Computed values

When amorphous Zr<sub>0.72</sub>Ta<sub>0.21</sub>Lu<sub>0.07</sub>O<sub>2.07</sub> is calculated with r2SCAN with HSE06's shift (remark: a learned potential made the glass), the calculated E<sub>g</sub> (Tauc) is 5.00 eV and the refractive index n at λ = 633 nm is 2.154.
We ran r2SCAN with HSE06's shift on amorphous Ti29Bi21Pb19Te31 oxide (remark: a learned potential made the glass) and found that its calculated E<sub>g</sub> (Tauc) is 3.50 eV and its refractive index n at λ = 633 nm is 2.314.